MoAlB4 (Immm) / r2SCAN meta-GGA / 4d-projected local density of states at the Fermi level per eV per molybdenum atom: 1.03 / 3p-projected local density of states at the Fermi level per eV per aluminum atom: 0.036 / 2p-projected local density of states at the Fermi level per eV per boron atom: 0.10
HfFeIr4Zn2 (P4/mmm) / r2SCAN meta-GGA / 5d-projected local density of states at the Fermi level per eV per hafnium atom: 0.13 / 3d-projected local density of states at the Fermi level per eV per iron atom: 0.13 / 5d-projected local density of states at the Fermi level per eV per iridium atom: 0.24 / 3d-projected local density of states at the Fermi level per eV per zinc atom: 0.008
AuGaTe3 (P-1) / r2SCAN+rVV10 / 5d-projected local density of states at the Fermi level per eV per gold atom: 0.018 / 4s-projected local density of states at the Fermi level per eV per gallium atom: 0.005 / 4p-projected local density of states at the Fermi level per eV per gallium atom: 0.007 / 5s-projected local density of states at the Fermi level per eV per tellurium atom: 0.002 / 5p-projected local density of states at the Fermi level per eV per tellurium atom: 0.052
La2Co2Ga (Immm) / r2SCAN meta-GGA / 5d-projected local density of states at the Fermi level per eV per lanthanum atom: 0.58 / 4f-projected local density of states at the Fermi level per eV per lanthanum atom: 0.084 / 3d-projected local density of states at the Fermi level per eV per cobalt atom: 0.73 / 4s-projected local density of states at the Fermi level per eV per gallium atom: 0.028 / 4p-projected local density of states at the Fermi level per eV per gallium atom: 0.43
W2P3 (C2/m) / r2SCAN meta-GGA / 5d-projected local density of states at the Fermi level per eV per tungsten atom: 0.50 / 3p-projected local density of states at the Fermi level per eV per phosphorus atom: 0.13
Pd3Au (I4/mmm) / r2SCAN meta-GGA / 4d-projected local density of states at the Fermi level per eV per palladium atom: 1.37 / 5d-projected local density of states at the Fermi level per eV per gold atom: 0.32
Ti3Co4In (R-3m) / r2SCAN meta-GGA / 3d-projected local density of states at the Fermi level per eV per titanium atom: 0.41 / 3d-projected local density of states at the Fermi level per eV per cobalt atom: 0.13 / 5s-projected local density of states at the Fermi level per eV per indium atom: 0.015 / 5p-projected local density of states at the Fermi level per eV per indium atom: 0.20
Cu3Au3Ga (P6_3/m) / r2SCAN meta-GGA / 3d-projected local density of states at the Fermi level per eV per copper atom: 0.097 / 5d-projected local density of states at the Fermi level per eV per gold atom: 0.081 / 4s-projected local density of states at the Fermi level per eV per gallium atom: 0.11 / 4p-projected local density of states at the Fermi level per eV per gallium atom: 0.42
LaY (Pmmn) / r2SCAN meta-GGA / 5d-projected local density of states at the Fermi level per eV per lanthanum atom: 1.02 / 4f-projected local density of states at the Fermi level per eV per lanthanum atom: 0.14 / 4d-projected local density of states at the Fermi level per eV per yttrium atom: 1.14
NbWB (Cmcm) / r2SCAN meta-GGA / 4d-projected local density of states at the Fermi level per eV per niobium atom: 0.41 / 5d-projected local density of states at the Fermi level per eV per tungsten atom: 0.39 / 2p-projected local density of states at the Fermi level per eV per boron atom: 0.061
CrMn (Pm-3m) / r2SCAN meta-GGA / 3d-projected local density of states at the Fermi level per eV per chromium atom: 0.81 / 3d-projected local density of states at the Fermi level per eV per manganese atom: 0.26
CaNi4Sn2 (I4/mcm) / r2SCAN meta-GGA / 3d-projected local density of states at the Fermi level per eV per calcium atom: 0.28 / 3d-projected local density of states at the Fermi level per eV per nickel atom: 0.61 / 5s-projected local density of states at the Fermi level per eV per tin atom: 0.050 / 5p-projected local density of states at the Fermi level per eV per tin atom: 0.39
FeIr (Pm-3m) / r2SCAN meta-GGA / 3d-projected local density of states at the Fermi level per eV per iron atom: 0.25 / 5d-projected local density of states at the Fermi level per eV per iridium atom: 0.21
Y5CN4 (R-3m) / r2SCAN meta-GGA / 4d-projected local density of states at the Fermi level per eV per yttrium atom: 0.080 / 2p-projected local density of states at the Fermi level per eV per carbon atom: 0.76 / 2p-projected local density of states at the Fermi level per eV per nitrogen atom: 0.082
Co5Si (Cmmm) / r2SCAN meta-GGA / 3d-projected local density of states at the Fermi level per eV per cobalt atom: 0.73 / 3p-projected local density of states at the Fermi level per eV per silicon atom: 0.19
NdMn6Ge6 (P6/mmm) / r2SCAN meta-GGA / 5d-projected local density of states at the Fermi level per eV per neodymium atom: 0.32 / 3d-projected local density of states at the Fermi level per eV per manganese atom: 0.52 / 4s-projected local density of states at the Fermi level per eV per germanium atom: 0.014 / 4p-projected local density of states at the Fermi level per eV per germanium atom: 0.13
Ba5AlI5 (C2/m) / r2SCAN+rVV10 / 5d-projected local density of states at the Fermi level per eV per barium atom: 0.33 / 3p-projected local density of states at the Fermi level per eV per aluminum atom: 0.97 / 5p-projected local density of states at the Fermi level per eV per iodine atom: 0.016
VWMo4 (Cmmm) / r2SCAN meta-GGA / 3d-projected local density of states at the Fermi level per eV per vanadium atom: 0.64 / 5d-projected local density of states at the Fermi level per eV per tungsten atom: 0.29 / 4d-projected local density of states at the Fermi level per eV per molybdenum atom: 0.35
Zr2Pd2Sn (P4/mbm) / r2SCAN meta-GGA / 4d-projected local density of states at the Fermi level per eV per zirconium atom: 0.79 / 4d-projected local density of states at the Fermi level per eV per palladium atom: 0.16 / 5s-projected local density of states at the Fermi level per eV per tin atom: 0.023 / 5p-projected local density of states at the Fermi level per eV per tin atom: 0.20
Y6CTe3Se2 (C2/m) / r2SCAN+rVV10 / 4d-projected local density of states at the Fermi level per eV per yttrium atom: 0.69 / 2p-projected local density of states at the Fermi level per eV per carbon atom: 0.064 / 5s-projected local density of states at the Fermi level per eV per tellurium atom: 0.007 / 5p-projected local density of states at the Fermi level per eV per tellurium atom: 0.079 / 4p-projected local density of states at the Fermi level per eV per selenium atom: 0.050
V6Cr5Co (Immm) / r2SCAN meta-GGA / 3d-projected local density of states at the Fermi level per eV per vanadium atom: 0.62 / 3d-projected local density of states at the Fermi level per eV per chromium atom: 0.42 / 3d-projected local density of states at the Fermi level per eV per cobalt atom: 0.36
Mo2Ni3Si (Amm2) / r2SCAN meta-GGA / 4d-projected local density of states at the Fermi level per eV per molybdenum atom: 0.81 / 3d-projected local density of states at the Fermi level per eV per nickel atom: 0.75 / 3p-projected local density of states at the Fermi level per eV per silicon atom: 0.14
CaPdAl3 (P2_1/m) / r2SCAN meta-GGA / 3d-projected local density of states at the Fermi level per eV per calcium atom: 0.46 / 4d-projected local density of states at the Fermi level per eV per palladium atom: 0.20 / 3p-projected local density of states at the Fermi level per eV per aluminum atom: 0.39
Ti5Ga2Sb2 (Cmce) / r2SCAN meta-GGA / 3d-projected local density of states at the Fermi level per eV per titanium atom: 1.08 / 4s-projected local density of states at the Fermi level per eV per gallium atom: 0.005 / 4p-projected local density of states at the Fermi level per eV per gallium atom: 0.082 / 5s-projected local density of states at the Fermi level per eV per antimony atom: 0.007 / 5p-projected local density of states at the Fermi level per eV per antimony atom: 0.091